Simulation summary

Calculations on a single Ga_ad on bare, dimerized Si(100) (buckled, p(2×2)) with PBEsol (remark: the same calculation in r2SCAN+rVV10 missed its lab check on metal adatoms) yield an E_b of the adatom relative to the free atom (negative = bound) of -3.111 eV.
Calculations on the gas-phase reaction Ir(EtCp)(C2H4)2 → Ir(EtCp)(C2H4) + C2H4 with CCSD(T)//PBE0-D3(BJ) (remark: not checked against measurements) yield a bond dissociation enthalpy (BDE) at 298 K of 199.6 kJ mol⁻¹.
With r2SCAN+rVV10, we obtain for a full inhibitor layer of hexamethyldisilazane (bound by SiMe3(NHSiMe3) → SiC3H10N* + SiC3H9*) on clean molybdenum (110) surface (lateral cell area 1.54 nm², 1.3 molecules per square nanometre) an electron work function of 3.41 eV.
Calculations on one adsorbed Ir atom on an Ta(100) substrate with transition-state theory on PBEsol with r2SCAN+rVV10's prefactor (remark: the same calculation in r2SCAN+rVV10 missed its lab check on barriers) yield a rate constant k_hop(25 °C) per path, easiest direction of 1e-27 s⁻¹, a rate constant k_hop(100 °C) per path, easiest direction of 8.3e-20 s⁻¹, a rate constant k_hop(250 °C) per path, easiest direction of 8.8e-11 s⁻¹ and a rate constant k_hop(400 °C) per path, easiest direction of 8.9e-06 s⁻¹.
With r2SCAN, we obtain for rock salt AlN with Er on 33.3% of the cation sites (stress-free, one quasi-random Al32Er16N48 cell) (remark: the same calculation in r2SCAN+rVV10 missed its lab check) a ΔE vs. wurtzite (B4) of 325.8 meV per formula unit.
Calculations on a neutral Cl atom interacting with a neutral Bi atom in vacuum (collision: head-on, energy: CM frame, electronic state: lowest found) with scalar-relativistic PBE0 (remark: not checked against measurements) yield a distance of closest approach r_0 at E = 300 eV of 0.876 Å, a distance of closest approach r_0 at E = 1000 eV of 0.628 Å and a distance of closest approach r_0 at E = 3000 eV of 0.4375 Å.
Calculations on the O vacancy paired with a Cl substitutional on O in alpha-Al2O3 (R-3c) (lowest-energy structure taken separately for each charge) with HSE06 (remark: the pair may not be bound; the supercell may bias an open shell's anisotropy; not checked against measurements) yield a formation energy shift per percent of tensile biaxial (001) strain, q = +2, at E_F = E_V of -191 meV/%, a strain derivative of the defect formation energy for uniaxial stress along [100] (tensile strain positive), charge state +2, E_F at the VBM, minimum over defect orientations of -120 meV/% and a max. dE_f/dε over orientations (uniaxial stress ∥ [100], tensile ε > 0, q = +2, E_F = E_VBM) of -29 meV/%.
Calculations on the gas-phase dissociative electron attachment e⁻ + TiF4(OH2) → TiF4⁻ + H2O with B2GP-PLYP-D3(BJ)//ωB97X-D3(BJ) (remark: not checked against measurements) yield a thermodynamic energy threshold E_thr at 0 K of -1.15 eV.
With r2SCAN+rVV10, we obtain for the etch step *AlF + HCl(g) → *AlF-Cl + H (on 1 N) (HCl splitting its H-Cl bond) on AlN(10-10), with one F on each top Al and one H on each top N (0.93 nm² cell) (remark: not checked against measurements) a reactant adsorption energy (negative if bound) of -0.45 eV and an energy change on forming the product from the separated reactants of 0.51 eV.
Calculations on the gas-phase ligand exchange RhCl(PF3)2 + AlI3 → RhI(PF3)2 + AlClI2 with PBE0-D3(BJ)//ωB97X-D3(BJ) (remark: not checked against measurements) yield a ΔH_r(T = 298 K) of -42.3 kJ mol⁻¹.
With B2GP-PLYP-D3(BJ)//ωB97X-D3(BJ), we obtain for gaseous Mn(MeCp)(CO)3 (name: tricarbonyl(methylcyclopentadienyl)manganese) (remark: this method's mean absolute error is over its lab check's limit; the double hybrid and the other functionals disagree) an AIE of 8.63 eV.
Calculations on the breaking of the Si-O bond in a cluster model of SiO2, Si(OSiH3)2(OCH3)-OSiH3, on reaction with F⁻ in the aqueous phase (3 additional explicit water molecules, 1 M etchant, associative mechanism) with ωB97M-V/SMD//B3LYP-D4 (remark: this method missed its lab check) yield a Δ‡G at 25 °C (greatest increase from the reactants or any preceding local minimum) of 78.6 kJ mol⁻¹, a log10 of the Eyring rate constant per bond (s⁻¹) at 25 °C and 1 M etchant of -1.0 and a decimal logarithm of the second-order Eyring rate coefficient per bond in dm³ mol⁻¹ s⁻¹ at 25 °C and infinite dilution of -1.0.